Computed values

Q: What does DFT-PBEsol give for Ni1 Pt1 Rh1 W1 (I-4m2)?
A: The frequency of the lowest Γ-point optical mode (negative values denote imaginary frequencies) is 134.7 cm⁻¹.

Task: estimate the DFT-PBEsol result for Co1 Ge1 Mg1 Ru1 (F-43m).
Answer: frequency of the lowest Γ-point optical mode (negative values denote imaginary frequencies) 188.4 cm⁻¹

Task: estimate the DFT-PBEsol result for TaNbVW (F-43m).
Answer: frequency of the lowest Γ-point optical mode (negative values denote imaginary frequencies) 171.0 cm⁻¹

Task: estimate the DFT-PBEsol result for Nb1 Si6 Ta1 W1 (Fmm2).
Answer: frequency of the lowest Γ-point optical mode (negative values denote imaginary frequencies) 119.4 cm⁻¹

Task: estimate the MACE-MPA-0 (machine-learned potential) result for Mo1 Ru1 V1 (P4/nmm).
Answer: frequency of the lowest Γ-point optical mode (negative values denote imaginary frequencies) 87.97 cm⁻¹

Q: What does PET-OMAD-S (machine-learned potential) give for LaSc2Rh9 (C2/m)?
A: The frequency of the lowest Γ-point optical mode (negative values denote imaginary frequencies) is 46.08 cm⁻¹.

Q: What does SevenNet-l3i5 (machine-learned potential) give for La3CrAl3Ge2 (P-62m)?
A: The frequency of the lowest Γ-point optical mode (negative values denote imaginary frequencies) is 66.60 cm⁻¹.

Q: What does DFT-PBEsol give for wolframite-type GaTaO4?
A: The frequency of the lowest Γ-point optical mode (negative values denote imaginary frequencies) is 113.3 cm⁻¹.

Task: estimate the DFT-PBEsol result for Zn2Al3 (P-3m1).
Answer: frequency of the lowest Γ-point optical mode (negative values denote imaginary frequencies) 55.56 cm⁻¹

Task: estimate the DFT-PBEsol result for Ba5SSe4 (Immm).
Answer: frequency of the lowest Γ-point optical mode (negative values denote imaginary frequencies) 49.46 cm⁻¹

Q: What does DFT-PBEsol give for Ca1 Y8 (I4/mmm)?
A: The frequency of the lowest Γ-point optical mode (negative values denote imaginary frequencies) is 96.01 cm⁻¹.

Q: What does DFT-PBEsol give for Ba1 Ga3 Mg1 (I-4m2)?
A: The frequency of the lowest Γ-point optical mode (negative values denote imaginary frequencies) is 79.55 cm⁻¹.

Q: What does DFT-PBEsol give for Mg2 Pt3 Sc2 (R-3m)?
A: The frequency of the lowest Γ-point optical mode (negative values denote imaginary frequencies) is 68.10 cm⁻¹.

Q: What does PET-OMAD-S (machine-learned potential) give for Ca3 In1 Mg1 (Cmcm)?
A: The frequency of the lowest Γ-point optical mode (negative values denote imaginary frequencies) is 44.25 cm⁻¹.

Q: What does DFT-PBEsol give for Sc2SiS (R-3m)?
A: The frequency of the lowest Γ-point optical mode (negative values denote imaginary frequencies) is 194.4 cm⁻¹.

Q: What does DFT-PBEsol give for Ag1 Ba1 Sb1 Se3 (P2_1/m)?
A: The frequency of the lowest Γ-point optical mode (negative values denote imaginary frequencies) is 32.09 cm⁻¹.

Q: What does DFT-PBEsol give for Cu3 Ni4 Zn1 (I4/mmm)?
A: The frequency of the lowest Γ-point optical mode (negative values denote imaginary frequencies) is 111.3 cm⁻¹.

Task: estimate the DFT-PBEsol result for Mg1 O6 Sc2 Sn1 (P-3m1).
Answer: frequency of the lowest Γ-point optical mode (negative values denote imaginary frequencies) 79.28 cm⁻¹

Q: What does DFT-PBEsol give for Ir1 Sr2 Zn1 (R3m)?
A: The frequency of the lowest Γ-point optical mode (negative values denote imaginary frequencies) is 80.32 cm⁻¹.

Q: What does DFT-r2SCAN give for Co1 Ga1 Ru1 Ta1 (F-43m)?
A: The frequency of the lowest Γ-point optical mode (negative values denote imaginary frequencies) is 176.3 cm⁻¹.

Q: What does DFT-PBEsol give for AuAsTe4 (C2/m)?
A: The frequency of the lowest Γ-point optical mode (negative values denote imaginary frequencies) is 47.50 cm⁻¹.

Task: estimate the rigid-ion Morse (force field) result for SrCa5O6 (C2/m).
Answer: frequency of the lowest Γ-point optical mode (negative values denote imaginary frequencies) 154.2 cm⁻¹

Task: estimate the MACE-MPA-0 (machine-learned potential) result for As2 Hf1 Mn4 (P4_2/mnm).
Answer: frequency of the lowest Γ-point optical mode (negative values denote imaginary frequencies) 53.78 cm⁻¹

Task: estimate the DFT-PBEsol result for Co4 Ge6 Hf1 (I-42m).
Answer: frequency of the lowest Γ-point optical mode (negative values denote imaginary frequencies) 83.85 cm⁻¹